DFT results

* TiFeBiSrO₆ (space group R3, No. 146): r²SCAN+U calculated minimum direct band gap 2.76 eV, calculated E_gap with SO coupling 2.63 eV
* Al₃YN₄ (space group Cm, No. 8): HSE calculated minimum direct band gap 4.29 eV, calculated E_gap with SO coupling 3.72 eV, density 3.86 g cm⁻³, energy above the convex hull of competing phases 273 meV/atom
* GaInSe₃ (space group P6₁, No. 169): HSE calculated minimum direct band gap 2.33 eV, calculated E_gap with SO coupling 2.22 eV
* calcium bismuth tantalate (space group Cmc2₁, No. 36): HSE calculated minimum direct band gap 4.30 eV, calculated E_gap with SO coupling 4.04 eV
* Li5AsS4Br2 (space group Amm2): HSE calculated minimum direct band gap 3.30 eV
* HgAg₂GeSe₄ (space group I-42m, No. 121): HSE calculated minimum direct band gap 0.51 eV
* alpha-rhodium(III) oxide: GGA-PBEsol calculated minimum direct band gap 0.88 eV [lab value: Rh2O3 (III, Pbca): band gap = 1.2 eV]
* CuAu-I In₀.₅Al₀.₅As: HSE calculated minimum direct band gap 1.46 eV, density 4.75 g cm⁻³, energy above the convex hull of competing phases 14 meV/atom